Computed values

| compound | symmetry | case | method | electronic density of states near the Fermi level (within about 0.4 eV) [states/eV per atom] | largest local spin magnetic moment μ_spin [μ_B] |
|---|---|---|---|---|---|
| InMn3C | Pm-3m, no. 221 | ↑↓↑↓ spin stacking of (111) planes | PW91 | 0.873 | 1.804 |